First-principles data

ωB97X-D3(BJ) predicts that gaseous AlCl2(dmae)⁺ (doublet, cation of: dichloro(2-dimethylaminoethoxo)aluminium) has a Hirshfeld spin population on the 2-dimethylaminoethoxo ligand of 0.93.
DFT-PBEsol predicts that the band of the Si-O stretch of OH bonded to Si (mixed with the motion of the slab's own bonds; the higher in wavenumber of 2 such; one mode per cell) at the reacting site before the step O-H* + O-HfCl3* → (O)2HfCl2* + HCl (earlier: HfCl4 binds at O-H and loses Cl as HCl) on amorphous SiO₂ with 4.1 OH/nm² (1.5 nm² supercell) (remark: not checked against measurements; one small patch, and a learned potential made the glass) has an out-of-plane IR intensity per cell of 11 km/mol.